Simulation summary

N dangling bond (backed by three Ga) near the interface of Si3N4 on the polar faces of Al0.25Ga0.75N, 0.9 Å into the Al0.25Ga0.75N from interface 2, the N face, (000-1), of Al0.25Ga0.75N against Si3N4, total charge +1, reaction: N-H + H on an anion → bare N + H2 / HISS (remark: one path at one site in one model; not checked against measurements) / energy of the initial state relative to the neutral dangling bond alone, H2 in the gas and a hole at the valence edge of Al0.25Ga0.75N: -6.19 eV
N3≡Ga• dangling bond near the SiO2/Al0.25Ga0.75N polar-face interfaces, 0.6 Å into the Al0.25Ga0.75N from interface 1, the metal face, (0001), of Al0.25Ga0.75N against SiO2, total charge +1, reaction: Ga-H + H on an anion → bare Ga + H2 / r2SCAN meta-GGA (remark: one path at one site in one model; the reactants have a lower arrangement; not checked against measurements) / energy of the initial state relative to the neutral dangling bond alone, H2 in the gas and a hole at the valence edge of Al0.25Ga0.75N: -2.67 eV